DFT results

The reaction O-H* + Ru(tmm)(CO)3 → O-Ru(CO)3(tmm·H)* (Ru(tmm)(CO)3 = tricarbonyl(trimethylenemethane)ruthenium) at a full inhibitor layer of tris(dimethylamino)(methyl)silane (bound by SiMe(NMe2)3 + H* → SiC5H15N2* + C2H7N; 1.4 per nm²), less one molecule per cell, on amorphous SiO2 with 4.1 OH per nm² (1.45 nm² cell, gas at 10 Pa) was studied in transition-state theory on ωB97M-V//r2SCAN+rVV10 (remark: not checked against measurements; one patch of a glass that a learned potential made; the slab has a lower form; with estimated vibrations), where its Arrhenius activation energy referenced to the adsorbed state at 250 °C equals 1.05 eV, its log10(k/s⁻¹) from the adsorbed state at 250 °C equals 2.2, its log10(k_rev/s⁻¹) at 250 °C equals -1.9 and its log10(r_fwd / s⁻¹) per site at 250 °C, reverse reaction neglected equals -4.1. Within transition-state theory on HSE06-D3(BJ)//r2SCAN+rVV10, the reaction Ru(tmm)(CO)3 → Ru(tmm)(CO)2* + CO (Ru(tmm)(CO)3 = tricarbonyl(trimethylenemethane)ruthenium) at a full inhibitor layer of acetic acid (bound by AcOH + NH2* → C2H3O2* + NH3; 4.3 per nm²), less one molecule per cell, on amorphous Si3N4 with 4.3 NH2 and 4.3 NH per nm² (1.16 nm² cell, gas at 10 Pa) (remark: not checked against measurements; its edge-sharing tetrahedra may be unusually reactive; one patch of a glass that a learned potential made; the slab has a lower form; with estimated vibrations) is found to have an Arrhenius activation energy referenced to the adsorbed state at 250 °C of 1.76 eV, a log10(k/s⁻¹) from the adsorbed state at 250 °C of -3.5, a log10(k_rev/s⁻¹) at 250 °C of 7.2 and a base-10 logarithm of the reactive sticking coefficient, 250 °C of -15.8.